We ran revTPSS on Zr$_{\mathrm{Ti}}$ (site 1 of 2) in monoclinic TiWN (#8) (doped with 11.1% zirconium) and found that its DOS within ~0.4 eV of E$_F$ is 0.397 states/eV per atom. We ran GGA-PBE on hexagonal close-packed Sr and found that its DOS within ~0.4 eV of E$_F$ is 1.408 states/eV per atom. We ran DFT-LDA on ZrNi5 (F-43m) (remark: doubtful) and found that its DOS within ~0.4 eV of E$_F$ is 1.065 states/eV per atom. When a 2D sheet of WTe$_2$ is calculated with GGA-PBE, the DOS within ~0.4 eV of E$_F$ is 0.216 states/eV per atom. When a neutral vanadium-on-Nb antisite defect (site 2 of 2) in hexagonal Nb$_4$VSe$_8$ (#194) (26-site supercell) is calculated with r2SCAN meta-GGA, the DOS within ~0.4 eV of E$_F$ is 0.337 states/eV per atom, the spin polarization P close to the Fermi level is 2.66 %, the total spin moment per cell is 4.574 μB and the maximum local spin moment is 1.787 μB. We ran GGA-PBE on neutral C$_{\mathrm{B}}$ (next to 5 B and 1 C) in boron carbide (B$_{13}$C$_2$) (30-site supercell) (remark: doubtful: the average over energy may be far from the value at the Fermi level itself, and can even change the other way) and found that its DOS within ~0.4 eV of E$_F$ is 0.141 states/eV per atom. When C$_{\mathrm{B}}$ in Fe$_2$AlB$_2$ MAB phase (doped with 10% carbon) is calculated with GGA-PBE (remark: doubtful: the average over energy may be far from the value at the Fermi level itself, and can even change the other way), the DOS within ~0.4 eV of E$_F$ is 0.414 states/eV per atom. When N$_{\mathrm{C}}$ (site 1 of 8) in rhombohedral MoSi$_7$C$_8$ (#160) (doped with 12.5% nitrogen) is calculated with GFN1-xTB (tight binding), the DOS within ~0.4 eV of E$_F$ is 0.199 states/eV per atom. When tetragonal AgCu (#129) is calculated with DFT-LDA, the DOS within ~0.4 eV of E$_F$ is 0.273 states/eV per atom. When Zn$_{\mathrm{Si}}$ (next to 2 Co, 3 Ni, 1 Pt and 2 Si) in monoclinic CoPtNi$_2$Si$_4$ (#11) (doped with 6.25% zinc) is calculated with GGA-PBE, the DOS within ~0.4 eV of E$_F$ is 0.300 states/eV per atom. When Hg$_{\mathrm{In}}$ (site 2 of 2) in triclinic CuIn$_2$Al$_3$O$_8$ (#1) (1 in every 4 substituted) is calculated with RPBE, the DOS within ~0.4 eV of E$_F$ is 0.132 states/eV per atom, the spin polarization P close to the Fermi level is -84.10 %, the total spin moment per cell is 1.001 μB and the maximum local spin moment is 0.361 μB. We ran GGA-PBE on orthorhombic Hf$_3$Nb$_2$C$_2$N$_3$ (#44) and found that its DOS within ~0.4 eV of E$_F$ is 0.373 states/eV per atom.